r2SCAN gives Th4Pa3Ru3 in Pnma an enthalpy of formation of -0.37 eV atom⁻¹. r2SCAN predicts that ScZrBi in I4/mmm has an enthalpy of formation of -0.57 eV atom⁻¹. r2SCAN predicts that Li2NiH6 in Fm-3m has an enthalpy of formation of -0.26 eV atom⁻¹. r2SCAN+rVV10 predicts that KCu4Se3 in P4/mmm has an enthalpy of formation of -0.45 eV atom⁻¹. r2SCAN+D4 gives lutetium oxide hydroxide in Pnma an enthalpy of formation of -2.88 eV atom⁻¹. r2SCAN predicts that WCoBe2 in P4mm has an enthalpy of formation of -0.04 eV atom⁻¹. r2SCAN predicts that Cu3FePdO8 in Cm has an enthalpy of formation of -0.71 eV atom⁻¹. r2SCAN+U+rVV10 gives PbMn2O4 in P21/m an enthalpy of formation of -1.73 eV atom⁻¹. r2SCAN+U gives KCaMnO4 in Cmcm an enthalpy of formation of -2.20 eV atom⁻¹. r2SCAN+rVV10 predicts that Cs2ZnFeO4 in I-4 has an enthalpy of formation of -1.64 eV atom⁻¹. r2SCAN predicts that TiNi6Al in P-6m2 has an enthalpy of formation of -0.40 eV atom⁻¹. r2SCAN predicts that ScTi3B5O in Cmcm has an enthalpy of formation of -1.47 eV atom⁻¹. r2SCAN predicts that YbAlSi in P-6m2 has an enthalpy of formation of -0.55 eV atom⁻¹. rev-vdW-DF2 predicts that thorium(IV) selenide in Pnma has an enthalpy of formation of -1.79 eV atom⁻¹. PBE+D3 predicts that (SF3)(AsF6) in P63 has an enthalpy of formation of -1.91 eV atom⁻¹. HSE06 gives Ba2NiUO6 in Fm-3m an enthalpy of formation of -2.90 eV atom⁻¹. r2SCAN+rVV10 predicts that K4Ca2Sb2Te in I4/mmm has an enthalpy of formation of -1.04 eV atom⁻¹. r2SCAN+rVV10 predicts that AlSCl in Pmn21 has an enthalpy of formation of -1.52 eV atom⁻¹. PBE gives VFeB in P-62m an enthalpy of formation of -0.58 eV atom⁻¹. r2SCAN+U gives KFeBr4 in I-4 an enthalpy of formation of -1.12 eV atom⁻¹. r2SCAN gives Ta4O5 in Cmmm an enthalpy of formation of -2.39 eV atom⁻¹. r2SCAN+rVV10 gives La2CuAuSe4 in Pma2 an enthalpy of formation of -1.50 eV atom⁻¹. r2SCAN+rVV10 gives RbLuSn2Se6 in P1 an enthalpy of formation of -0.96 eV atom⁻¹. r2SCANh predicts that MoSiN2 in I-42d has an enthalpy of formation of -0.46 eV atom⁻¹. PBE gives RuIr3 in Pm-3m an enthalpy of formation of -0.04 eV atom⁻¹. r2SCAN predicts that Ta2NbN in C2221 has an enthalpy of formation of -0.76 eV atom⁻¹. r2SCAN+rVV10 predicts that CuAs2O3Cl in P6mm has an enthalpy of formation of -1.01 eV atom⁻¹. r2SCAN+rVV10 predicts that Rb5NaI4 in I4/m has an enthalpy of formation of -1.29 eV atom⁻¹. r2SCAN gives SrMnN2 in I-42d an enthalpy of formation of -0.70 eV atom⁻¹. PBE predicts that Ti3O3(BO3) in P63/m has an enthalpy of formation of -2.69 eV atom⁻¹. HSEsol gives Zr2BrCl3 in Pnma an enthalpy of formation of -1.80 eV atom⁻¹. r2SCAN+U gives Na5Ni3F18 in P312 an enthalpy of formation of -2.08 eV atom⁻¹.